DFT results

| compound | space group | system | functional | remark | IP [eV] |
|---|---|---|---|---|---|
| lead cadmium iodide (Pb2CdI6) | P-31m | sheet, 1 ML | rev-vdW-DF2 | - | 6.45 |
| barium chromium nitride (Ba3CrN3) | P63/m | (0001) facet, 10.8 Å thick film | r²SCAN+rVV10 | - | 2.24 |
| GaHgTeI | - | sheet | DFT (PBEsol) | doubtful | 5.56 |
| lanthanum cobalt aluminum oxide (La2CoAlO6) | R-3 | (11-20) facet, 5.4 Å thick film | HISS | - | 7.29 |
| PtSe | P42/m | (101) surface, 9.6 Å film | DFT-LDA | - | 5.61 |
| Cs2Li3At5 | C2/m | (010) surface, 9.6 Å film | HSEsol | - | 6.06 |
| Ag2MgGeTe4(100) slab | I-42m | 15.8 Å thick film | mBEEF | - | 5.96 |
| SnZrS2Se2 | Pmn21 | sheet, 2 monolayers | DFT-LDA | - | 6.42 |
| barium calcium phosphide (BaCa2P2) | P-3m1 | (10-11) facet, 3.6 Å thick film | vdW-DF2 | - | 3.51 |
| CsC2N5(001) slab | C2/c | 6.0 Å thick film | r²SCAN+SOC | - | 6.85 |
| Ga3InP3As(11-20) slab | R3m | 9.9 Å thick film | r²SCAN+D4 | - | 5.34 |
| sodium lithium zinc selenide (NaLiZnSe2) | C2/m | (110) facet, 7.6 Å thick film | r2SCAN meta-GGA | - | 5.49 |
| ScSiSe3 | R-3 | sheet, 4 layers | HSE12 | - | 6.89 |
| tantalum niobium oxide (TaNb2O6) | P42/mnm | (100) facet, 9.8 Å thick film | optB88-vdW | - | 5.14 |
| SnSi8C(010) slab | Cm | 3.7 Å thick film | HISS | - | 5.68 |
| CaC4O4(110) slab | I41/amd | 7.3 Å thick film | rVV10 | - | 6.98 |